First-principles data

Ag3BO3 in R-3c, Ni on Ag's site / HSE06 hybrid DFT / donor level (+/0) above Ev 1.34 eV / donor level (+/0) below Ec 0.87 eV